Simulation summary

rhombohedral Hg2Zn2S3Se in R3m, rhombohedral by PET-MAD-S 1.6+D3(BJ) (machine-learned potential) -> E_f -0.59 eV per atom
rhombohedral Fe5Co2Ni in R3m, rhombohedral by PET-OMat-S (machine-learned potential) -> E_f 0.01 eV per atom